alpha-Al2O3 [R-3c], Si–Ge defect pair (Si_Al–Ge_Al), charge -1, spin 1/2, about C3 symmetry, nucleus: Al with 6 O at 1.81 to 1.99 Å, 4.09 Å from the atom with the most spin, mean of 3 alike by r2SCAN on HSE06 geometries (remark: this charge is never the stable one; the isotropic part lacks core polarization) -> ²⁷Al isotropic hyperfine coupling constant 1.89 MHz, b(²⁷Al) = (A_∥ − A_iso)/2 0.31 MHz
wurtzite AlN, substitutional Ca impurity at the Al site, charge +1, spin 1, about Cs symmetry, nucleus: Al with 4 N at 1.85 to 1.94 Å, 1.94 Å from the atom with the most spin, mean of 2 alike by PBEsol on HSE06 geometries (remark: the isotropic part lacks core polarization) -> ²⁷Al isotropic hyperfine coupling constant -7.88 MHz, b(²⁷Al) = (A_∥ − A_iso)/2 0.32 MHz